First-principles data

With RPBE on rescaled r2SCAN geometries, we obtain for B trapped at a vacancy in Au (Fm-3m) (B next to 5 Au) (remark: not checked against measurements) a binding energy Eb between the vacancy and the B interstitial (zero-point vibrations omitted, positive if binding is favourable) of 0.12 eV and an energy released when the vacancy captures an interstitial B atom (positive if exothermic, with r²SCAN zero-point correction) of 0.12 eV.
With r2SCAN+rVV10 on rescaled r2SCAN geometries, we obtain for one B atom captured by the C monovacancy in Mo2C (No. 60) (boron with 6 Mo in its first coordination shell) (remark: not checked against measurements) a binding energy Eb between the vacancy and the B interstitial (zero-point vibrations omitted, positive if binding is favourable) of 1.75 eV and an energy released when the vacancy captures an interstitial B atom (positive if exothermic, with r²SCAN zero-point correction) of 1.74 eV.